cubic Sr2NbSnO6 (Fm-3m) was studied in PBE, where its crystallographic density Dx equals 5.471 g/cm^3, its average nearest-neighbor distance ⟨dNN⟩ equals 2.205 Å, its unit cell dimension a equals 8.369 Å and its average of the 6 shortest interatomic distances from the Nb site equals 1.991 Å.

Within r²SCAN, rhombohedral ordered Sn0.125Si0.875 (R3) is found to have a mean atomic volume of 19.8 Å^3/atom.